Relaxed structures from a DFT study of Al on Si's site next to F on O's site in ZrSiO4 (I41/amd)

They can include metastable forms, forms that only their symmetry keeps from distorting, and reference structures, such as a clean host or a free molecule. Many lattices were held, and may come from another functional. Learned potentials proposed many of the starting structures, and made any amorphous part.

A supercell with the defect (1 Al, 1 F, 119 O, 29 Si and 30 Zr atoms, charge -1, net moment 1 μB), relaxed in HSE06:
180
Lattice="-9.9342 3.3114 -8.982 3.3114 9.9342 8.982 9.9342 -3.3114 -8.982" pbc="T T T"
O -0.003 0.455 -16.807
Si 0 1.66 -15.715
O -1.215 1.64 -14.635
O 1.215 1.639 -14.635
Zr -3.306 1.648 -14.221
O 3.288 -0.431 -13.792
O 0.001 3.756 -13.144
Zr -0.001 1.655 -12.685
O -4.519 1.644 -12.307
O -2.09 1.668 -12.291
O 2.09 1.669 -12.291
O 2.096 4.963 -11.647
Zr 6.617 -1.653 -11.232
Si -3.309 1.655 -11.221
Si 3.308 1.655 -11.22
Zr 0.002 4.98 -11.232
O -6.601 2.869 -10.826
O -0.002 2.895 -10.791
O -0.002 0.468 -10.72
O 3.313 7.053 -10.164
O 3.298 0.435 -10.145
O -3.312 2.87 -10.143
O 3.316 2.871 -10.143
Si -0.003 1.706 -9.686
Si 6.616 1.655 -9.728
Zr -3.311 4.968 -9.73
Zr 3.312 4.967 -9.728
O 5.403 -1.652 -9.314
O 7.835 -1.652 -9.315
O -5.4 4.965 -9.31
O -1.218 4.968 -9.311
O 1.214 4.969 -9.312
O 5.411 4.965 -9.318
O 1.216 8.278 -8.703
O -1.222 1.696 -8.619
O 1.219 1.698 -8.622
O 5.402 1.653 -8.65
Si 6.622 -1.652 -8.235
Zr -3.318 1.66 -8.222
Zr 3.313 1.655 -8.223
Si -6.62 4.971 -8.238
Si -0.002 4.97 -8.23
Zr 3.312 8.274 -8.237
O 3.317 -0.446 -7.813
O 3.314 3.743 -7.815
O -3.312 3.752 -7.812
O -3.316 6.183 -7.812
O 3.312 6.172 -7.839
O 6.628 -0.437 -7.156
O 6.624 3.741 -7.162
O -6.611 3.757 -7.157
O -6.628 6.189 -7.16
O -0.013 6.19 -7.163
O 6.636 6.181 -7.166
O -0.003 3.756 -7.149
Zr 0.026 8.277 -6.767
Zr 0.001 1.674 -6.713
Zr 6.624 1.657 -6.734
Si -3.312 4.968 -6.732
Si 3.311 4.969 -6.743
O 2.044 8.3 -6.423
O 4.577 8.301 -6.424
O 2.099 1.628 -6.314
O 4.53 1.627 -6.322
O -4.53 1.664 -6.32
O -2.097 1.656 -6.306
O 8.721 1.656 -6.321
O -4.534 8.272 -6.316
O -2.099 8.277 -6.325
O -4.534 4.969 -5.659
O -2.098 4.965 -5.654
O 2.081 4.978 -5.688
O 4.541 4.976 -5.689
O 8.717 4.967 -5.658
Al 3.31 8.431 -5.29
Si 3.316 1.6 -5.237
Si -3.321 1.66 -5.24
Si 9.937 1.656 -5.241
Zr -6.629 4.961 -5.24
Zr 0.011 4.977 -5.221
Zr 6.607 4.969 -5.224
Si -3.309 8.269 -5.247
O 0.002 0.437 -4.805
O 6.626 0.43 -4.818
O -0.008 2.866 -4.819
O 6.633 2.86 -4.828
O -6.626 7.058 -4.822
O 0.005 7.067 -4.824
O 6.614 7.067 -4.826
O 0.023 9.501 -4.811
O 3.316 0.371 -4.179
O -3.325 2.873 -4.157
O 9.943 2.876 -4.169
O -3.313 7.056 -4.163
F 3.308 7.101 -4.174
O -3.31 9.481 -4.165
O 3.317 2.77 -4.137
O 3.31 9.548 -4.002
Zr 9.938 4.971 -3.754
Si -0.002 1.657 -3.733
Si 6.627 1.651 -3.743
Zr 3.31 4.894 -3.732
Zr -3.323 4.965 -3.744
Si -6.622 8.274 -3.744
Si 0.013 8.278 -3.743
Si 6.607 8.277 -3.744
O -5.414 4.963 -3.321
O -1.272 4.969 -3.303
O 1.137 4.957 -3.337
O 5.48 4.951 -3.341
O 7.886 4.969 -3.313
O 1.21 1.65 -2.653
O 5.417 1.643 -2.658
O -1.224 1.663 -2.663
O 7.845 1.656 -2.667
O -5.403 8.272 -2.669
O -1.207 8.28 -2.665
O 1.231 8.255 -2.66
O 5.388 8.254 -2.661
O 7.825 8.283 -2.664
Zr 3.315 1.659 -2.255
Zr -3.31 8.271 -2.252
Si -0.038 4.964 -2.243
Si 6.656 4.963 -2.248
Zr 3.309 8.348 -2.17
O -3.328 3.748 -1.82
O 3.312 3.741 -1.781
O 9.928 3.752 -1.843
O -3.325 6.185 -1.822
O 3.311 6.229 -1.811
O 9.928 6.193 -1.841
O -3.288 10.363 -1.841
O 6.644 3.749 -1.159
O -0.022 3.752 -1.153
O -0.022 6.183 -1.159
O 6.64 6.181 -1.165
O 0.011 10.369 -1.165
Si 3.312 4.997 -0.753
Si 9.925 4.972 -0.77
Si -3.295 11.587 -0.77
Zr 0.002 1.655 -0.744
Zr -0.008 8.274 -0.746
Zr 6.627 8.27 -0.747
O 2.094 1.649 -0.328
O -2.093 8.271 -0.334
O 2.091 8.308 -0.303
O 4.529 8.307 -0.303
O -2.1 4.967 0.33
O 2.094 4.991 0.334
O 4.528 4.989 0.334
O 8.714 4.973 0.314
O -4.522 11.585 0.278
O -2.085 11.588 0.315
Zr 0 4.969 0.747
Zr 6.626 4.963 0.747
Si -3.311 8.273 0.748
Si 3.31 8.296 0.774
O 0.003 2.882 1.179
O 0 7.066 1.168
O 6.621 7.058 1.16
O -0.006 9.498 1.169
O 3.309 7.072 1.837
O 9.925 7.067 1.821
O 3.312 9.511 1.846
Zr 3.312 4.969 2.239
Si -0.003 8.282 2.247
Si 6.626 8.268 2.245
Zr -3.34 11.587 2.215
O 1.22 4.969 2.663
O 1.221 8.285 3.318
O 5.405 8.259 3.317
O 7.846 8.257 3.318
Zr 3.316 8.28 3.752
O 3.311 6.181 4.162
O -0.005 10.378 4.819
Zr 6.631 8.259 5.237
O 2.1 8.28 5.655
O 4.533 8.27 5.658
Si 3.316 8.277 6.736
O 3.311 9.499 7.805
